{"compound": "ordered Si0.5Sn0.5", "space_group": "Pmma", "system": "S_Sn, site fraction 1/16", "method": "r²SCAN", "substitution energy [eV]": -0.8}
{"compound": "Fe5Co2Ni3", "space_group": "P4/mmm", "system": "Zn_Fe (next to 8 Co and 4 Fe), 20% Zn-doped", "method": "r²SCAN", "density of states within about 0.4 eV of the Fermi level [states/eV per atom]": 0.670, "spin polarisation near the Fermi level [%]": -57.57, "net spin moment of the cell [μB]": 16.33, "largest spin moment on one atom [μB]": 2.895}